Simulation summary

orthorhombic Al$_{4}$Ga$_{2}$Ca (Cmmm, no. 65) by r2SCAN -> unscreened plasma energy of free electrons 6.37 eV, least unscreened plasma energy over polarisations 4.87 eV, lowest plasmon 14.21 eV, plasmonic quality −ε1/ε2 at 633 nm 0.19, sunlight absorbed by an opaque piece 30 %, daylight through a 10 nm film 11 %
V3W3B4 (Amm2) by r2SCAN -> unscreened plasma energy of free electrons 4.20 eV, least unscreened plasma energy over polarisations 3.55 eV, sunlight absorbed by an opaque piece 40 %, daylight through a 10 nm film 18 %, width of hyperbolic range 0.00 eV, mean interband ε2 from 800 to 2500 nm 44
LaCo2SiP (I4mm) by r2SCAN -> unscreened plasma energy of free electrons 4.04 eV, least unscreened plasma energy over polarisations 3.58 eV, lowest plasmon 15.83 eV, sunlight absorbed by an opaque piece 52 %, daylight through a 10 nm film 35 %, width of hyperbolic range 0.00 eV
Zr2PTe (P63/mmc) by r2SCAN -> unscreened plasma energy of free electrons 4.05 eV, least unscreened plasma energy over polarisations 3.03 eV, lowest plasmon 18.40 eV, sunlight absorbed by an opaque piece 49 %, daylight through a 10 nm film 38 %, width of hyperbolic range 0.00 eV
Sc2Pt2Si (C2/c) by r2SCAN -> unscreened plasma energy of free electrons 2.36 eV, least unscreened plasma energy over polarisations 1.83 eV, lowest plasmon 14.57 eV, plasmonic quality −ε1/ε2 at 633 nm 0.05, sunlight absorbed by an opaque piece 45 %, daylight through a 10 nm film 30 %
hexagonal SnAl$_{3}$In$_{2}$Sr$_{5}$ (P-6m2, no. 187) by r2SCAN -> unscreened plasma energy of free electrons 2.32 eV, least unscreened plasma energy over polarisations 2.27 eV, lowest plasmon 11.13 eV, sunlight absorbed by an opaque piece 46 %, daylight through a 10 nm film 25 %, width of hyperbolic range 0.00 eV
rhombohedral Hf$_{3}$ScCa$_{4}$As$_{8}$ (R-3m, no. 166) by r2SCAN -> unscreened plasma energy of free electrons 2.53 eV, least unscreened plasma energy over polarisations 1.97 eV, lowest plasmon 16.69 eV, sunlight absorbed by an opaque piece 60 %, daylight through a 10 nm film 36 %, width of hyperbolic range 0.00 eV
tetragonal Sn$_{4}$AuIr$_{3}$Ba$_{2}$ (P-4m2, no. 115) by r2SCAN -> unscreened plasma energy of free electrons 3.68 eV, least unscreened plasma energy over polarisations 2.01 eV, lowest plasmon 11.69 eV, plasmonic quality −ε1/ε2 at 633 nm 0.45, sunlight absorbed by an opaque piece 39 %, daylight through a 10 nm film 36 %
C15 Al$_{2}$Ca (Fd-3m, no. 227) by r2SCAN -> unscreened plasma energy of free electrons 6.01 eV, lowest plasmon 13.26 eV, plasmonic quality −ε1/ε2 at 633 nm 0.44, sunlight absorbed by an opaque piece 33 %, daylight through a 10 nm film 29 %, mean interband ε2 from 800 to 2500 nm 28
hexagonal IrO$_{3}$ (P6$_{3}$22, no. 182) by r2SCAN -> unscreened plasma energy of free electrons 3.77 eV, least unscreened plasma energy over polarisations 3.18 eV, lowest plasmon 4.07 eV, width of clear window above plasmon 0.00 eV, plasmonic quality −ε1/ε2 at 633 nm 0.41, sunlight absorbed by an opaque piece 40 %
Ni3Rh2B2 (C2/m) by r2SCAN -> unscreened plasma energy of free electrons 4.03 eV, least unscreened plasma energy over polarisations 3.72 eV, lowest plasmon 23.38 eV, plasmonic quality −ε1/ε2 at 633 nm 0.37, sunlight absorbed by an opaque piece 35 %, daylight through a 10 nm film 25 %
tetragonal BiIn (P4/nmm, no. 129) by r²SCAN+rVV10 -> unscreened plasma energy of free electrons 3.61 eV, least unscreened plasma energy over polarisations 2.92 eV, lowest plasmon 11.62 eV, plasmonic quality −ε1/ε2 at 633 nm 0.50, sunlight absorbed by an opaque piece 34 %, daylight through a 10 nm film 14 %
orthorhombic Ni$_{2}$Zr$_{3}$Hf (Fmm2, no. 42) by r2SCAN -> unscreened plasma energy of free electrons 2.81 eV, least unscreened plasma energy over polarisations 2.60 eV, lowest plasmon 17.65 eV, plasmonic quality −ε1/ε2 at 633 nm 0.38, sunlight absorbed by an opaque piece 34 %, daylight through a 10 nm film 22 %
monoclinic SnSbSe$_{3}$ (P2$_{1}$/m, no. 11) by r²SCAN+rVV10 -> unscreened plasma energy of free electrons 2.58 eV, least unscreened plasma energy over polarisations 2.45 eV, lowest plasmon 17.20 eV, sunlight absorbed by an opaque piece 56 %, daylight through a 10 nm film 22 %, width of hyperbolic range 0.00 eV
tetragonal AlPdNi$_{6}$ (P4/mmm, no. 123) by r2SCAN -> unscreened plasma energy of free electrons 5.41 eV, least unscreened plasma energy over polarisations 5.09 eV, plasmonic quality −ε1/ε2 at 633 nm 0.58, sunlight absorbed by an opaque piece 30 %, daylight through a 10 nm film 23 %, width of hyperbolic range 0.00 eV
tetragonal GaRh$_{4}$Sc$_{5}$ (P4/mmm, no. 123) by r2SCAN -> unscreened plasma energy of free electrons 3.74 eV, least unscreened plasma energy over polarisations 3.67 eV, lowest plasmon 11.93 eV, plasmonic quality −ε1/ε2 at 633 nm 0.37, sunlight absorbed by an opaque piece 42 %, daylight through a 10 nm film 39 %
orthorhombic FeLu$_{2}$B$_{6}$ (Pbam, no. 55) by r2SCAN -> unscreened plasma energy of free electrons 1.86 eV, least unscreened plasma energy over polarisations 1.63 eV, lowest plasmon 21.15 eV, sunlight absorbed by an opaque piece 52 %, daylight through a 10 nm film 26 %, width of hyperbolic range 0.00 eV
hexagonal InHf$_{4}$MgN$_{2}$ (P-6m2, no. 187) by r2SCAN -> unscreened plasma energy of free electrons 3.12 eV, least unscreened plasma energy over polarisations 2.89 eV, lowest plasmon 14.46 eV, sunlight absorbed by an opaque piece 45 %, daylight through a 10 nm film 25 %, width of hyperbolic range 0.00 eV
rhombohedral InAuPdLa (R3m, no. 160) by r2SCAN -> unscreened plasma energy of free electrons 5.04 eV, least unscreened plasma energy over polarisations 3.68 eV, lowest plasmon 11.25 eV, plasmonic quality −ε1/ε2 at 633 nm 0.59, sunlight absorbed by an opaque piece 40 %, daylight through a 10 nm film 47 %
trigonal GaIn$_{6}$Ag$_{10}$ (P-31m, no. 162) by r2SCAN -> unscreened plasma energy of free electrons 5.78 eV, least unscreened plasma energy over polarisations 5.11 eV, lowest plasmon 10.02 eV, plasmonic quality −ε1/ε2 at 633 nm 1.0, sunlight absorbed by an opaque piece 21 %, daylight through a 10 nm film 20 %
monoclinic Ag$_{6}$Se$_{2}$F (C2/m, no. 12) by r2SCAN -> unscreened plasma energy of free electrons 2.30 eV, least unscreened plasma energy over polarisations 1.62 eV, interband onset 0.39 eV, sunlight absorbed by an opaque piece 63 %, daylight through a 10 nm film 39 %, width of hyperbolic range 0.17 eV
W3Ir2N (P4132) by r2SCAN -> unscreened plasma energy of free electrons 2.64 eV, sunlight absorbed by an opaque piece 37 %, daylight through a 10 nm film 12 %, mean interband ε2 from 800 to 2500 nm 53
tetragonal PdCoY$_{2}$ (P4/mmm, no. 123) by r2SCAN -> unscreened plasma energy of free electrons 4.93 eV, least unscreened plasma energy over polarisations 4.60 eV, lowest plasmon 11.75 eV, sunlight absorbed by an opaque piece 47 %, daylight through a 10 nm film 30 %, width of hyperbolic range 0.00 eV
monoclinic Ga$_{2}$Ni$_{3}$Ca$_{2}$ (C2/m, no. 12) by r2SCAN -> unscreened plasma energy of free electrons 4.29 eV, least unscreened plasma energy over polarisations 2.32 eV, lowest plasmon 13.07 eV, plasmonic quality −ε1/ε2 at 633 nm 0.39, sunlight absorbed by an opaque piece 41 %, daylight through a 10 nm film 37 %